Calculated properties

Q: What does the RPA on formation and cohesion (on r²SCAN's orbitals) give for cubic RaHfO₃ in No. 221?
A: The RPA-calculated E_form is -3.59 eV per atom and the RPA atomization energy per atom is 6.61 eV per atom.

Task: estimate the r²SCAN+rVV10 result for monoclinic Cu₂SnTaTe₅ in No. 5.
Answer: density 6.67 g/cm³, energy relative to the most stable decomposition products 78 meV/atom, cohesive energy per atom 3.84 eV per atom and DOS at the Fermi level 0.25 per eV per atom

Task: estimate the r2SCAN result for orthorhombic Ir₃Cu₅ in No. 65.
Answer: density 14.58 g/cm³, energy relative to the most stable decomposition products 168 meV/atom, cohesive energy per atom 4.94 eV per atom and DOS at the Fermi level 0.79 per eV per atom

Task: estimate the r2SCAN result for K2NiF4-type Ca₂SiO₄ in No. 139.
Answer: clamped-ion permittivity ε∞ computed with the r2SCAN functional 3.50

Q: What does r²SCAN+rVV10 give for trigonal Co₂Rh in No. 164?
A: The density is 10.22 g/cm³, the energy relative to the most stable decomposition products is 68 meV/atom, the cohesive energy per atom is 5.21 eV per atom and the DOS at the Fermi level is 1.09 per eV per atom.

Task: estimate the r²SCAN+U result for trigonal Ni₂WO₆ in No. 143.
Answer: net spin moment 0.0 μ_B/atom

Task: estimate the r2SCAN result for Nb3Cu in Pm-3n.
Answer: formation energy per atom 0.1 eV per atom

Task: estimate the r2SCAN result for orthorhombic Ti₃Ta₂NbMn₆Ge₅Si in No. 38.
Answer: average volume per atom 15 Å^3/atom

Task: estimate the r2SCAN result for monoclinic Fe₇Al₈ in No. 12.
Answer: B0 138 GPa

Q: What does r²SCAN+rVV10 give for hexagonal YPSe₃ in No. 176?
A: The calculated direct gap Eg^dir is 0.70 eV.

Task: estimate the the learned potential PET-MAD, at its own relaxed structure and not DFT's result for rhombohedral Ti₃NbAs₅ in No. 160.
Answer: volume V after geometry optimisation with a machine-learned force field 18.34 Å^3/atom, formation energy from a machine learning potential at its own optimized geometries -0.811 eV per atom and formation energy with respect to competing phases, with relaxations and energies from the same ML interatomic potential 107 meV/atom

Task: estimate the r2SCAN result for orthorhombic Hf₂Ag₃B₃ in No. 63.
Answer: net spin moment 0.0 μ_B/atom

Task: estimate the r2SCAN result for triclinic Rb₁₀MoAs₁₄O₂S₂I₂ in No. 1.
Answer: calculated band gap 0.5 eV

Q: What does r²SCAN+U give for tetragonal Mg₃Mn₂O₅ in No. 139?
A: The B0 is 162 GPa.

Task: estimate the r2SCAN result for rhombohedral InTiN₂ in No. 166.
Answer: highest magnetic moment on any atom 0.54 Bohr magnetons, magnetic polarization J 0.00 T, absolute DOS spin polarization at EF 0.00 % and energetic preference for ferromagnetism over the lowest-lying alternative ordering -6 meV per magnetic atom

Task: estimate the r2SCAN result for In2Al in P21/m.
Answer: formation energy per atom 0.0 eV per atom

Task: estimate the derived from r²SCAN and from AFQMC on cohesion (with the RPA's size correction) result for cubic ZnBe₃Se₄ in No. 215.
Answer: cohesive energy density (CED) by auxiliary-field QMC 0.202 eV/Å³

Task: estimate the r2SCAN result for monoclinic InAlO in No. 14.
Answer: average volume per atom 16 Å^3/atom

Task: estimate the r²SCAN+U result for monoclinic CoWO₃(BO₃) in No. 11.
Answer: density 4.57 g/cm³

Q: What does r2SCAN give for monoclinic CaYTiNbO₆ in No. 9?
A: The B0 is 185 GPa.

Q: What does r²SCAN+U give for monoclinic SrLa₂CoO₆ in No. 4?
A: The average volume per atom is 16 Å^3/atom.

Task: estimate the r2SCAN result for monoclinic Ag₂CdGeO₄ in No. 7.
Answer: density 6.47 g/cm³, energy relative to the most stable decomposition products 48 meV/atom and cohesive energy per atom 3.80 eV per atom

Q: What does r²SCAN+rVV10 give for triclinic RhNbF₈ in No. 2?
A: The calculated direct gap Eg^dir is 1.74 eV.

Task: estimate the vdW-DF-cx result for cubic CoSe2 in Pa-3.
Answer: formation energy per atom -0.3 eV per atom
As measured, it has a formation enthalpy of -105.5 kJ/mol (298.15 K, selected mean of calorimetric and electrochemical cell values).